DFT results

Calculations on pyrochlore AlF3 with r2SCAN+rVV10 yield a static dielectric constant ε_0 of 3.5. When AlF3 (R-3c) is measured, the static permittivity is 6.
Calculations on Tl2SrCl4 [I4/mmm] with r2SCAN yield a static dielectric constant ε_0 of 13.2.
With HSE06, we obtain for NaBi(CO3)2 [C2/c] a static dielectric constant ε_0 of 12.8.
Calculations on Tl2ZnF4 [I4/mmm] with r2SCAN yield a static dielectric constant ε_0 of 34.4.
With r2SCAN+rVV10, we obtain for LiCuZrS3 [Cmc21] a static dielectric constant ε_0 of 44.2.
With r2SCAN, we obtain for tetragonal KN3 a static dielectric constant ε_0 of 5.2. As measured, it has a static permittivity of 6.9.
With r2SCAN, we obtain for tetragonal PbTiO3 [P4mm] a static dielectric constant ε_0 of 40.1. In experiments on it, the static permittivity is 200 (tetragonal perovskite, 298 K).
With r2SCAN, we obtain for InZrTaN4 [Ima2] a static dielectric constant ε_0 of 47.0.
Calculations on NaLaTa2O7 [I-4m2] with r2SCAN yield a static dielectric constant ε_0 of 34.8.
Calculations on Tl2AcAgTe3 [R3m] with r2SCAN+rVV10 yield a static dielectric constant ε_0 of 19.4.
Calculations on orthorhombic Y2TiO5 [Pnma] with r2SCAN yield a static dielectric constant ε_0 of 14.8.
With r2SCAN, we obtain for TlCN [R3m] a static dielectric constant ε_0 of 28.1.